crystal, space group, method, lowest optical phonon at the zone centre (negative if imaginary) [cm⁻¹]
In2PBr, Pmn21, PBEsol+D3(BJ), 33.75
Ni2Cu5, R-3m, PET-OMat-S (machine-learned potential), 52.87
MgLaAuAl, F-43m, PET-OMat-S (machine-learned potential), 70.82
Pb6SSe5, C2/m, DFT (PBE), 18.91
WGeSi, Cmcm, PET-OMat-S (machine-learned potential), 123.6
GaAlNP, R3m, DFT (PBE), 116.3
K4PtPd, R-3m, PET-MAD-S 1.6 (machine-learned potential), 39.15
BaSr4O5, Immm, MACE-MPA-0+D3(BJ) (machine-learned potential), 68.10
CoCdAs, P4/nmm, MACE-MPA-0 (machine-learned potential), 68.34
RbLi4La, P6/mmm, PET-OMat-S (machine-learned potential), 39.88
Co3Ni, P4/mmm, DFT (PBEsol), 158.6
WMoSi4, C2/m, PET-MAD-S 1.6 (machine-learned potential), 167.7
HfZrTi2N2, Cmmm, PET-OMat-S (machine-learned potential), 56.86
Mg2AsI, R3m, PET-OMAD-S (machine-learned potential), 38.99
Ta2AsP, Imm2, PET-MAD-S 1.6 (machine-learned potential), 121.5
Ba2LaSbO6, C2/m, MACE-MPA-0 (machine-learned potential), 18.00
Cd5S2SeTe2, R3m, SevenNet-l3i5 (machine-learned potential), 22.01
FeCoPtNi, Pmm2, EAM (force field), 72.68
HfTiMo2C4, C2/m, DFT (PBE), 115.5
Ga5Sb4Bi, R3m, DFT (PBE), 27.87
Cd2AsI, R3m, PET-OMat-S (machine-learned potential), 31.38
In2Ga3As5, Imm2, MACE-MPA-0 (machine-learned potential), 45.53
WVO4, Cmmm, DFT (PBE), 140.8
TiAgAl2, P4/mmm, DFT (PBEsol), 97.74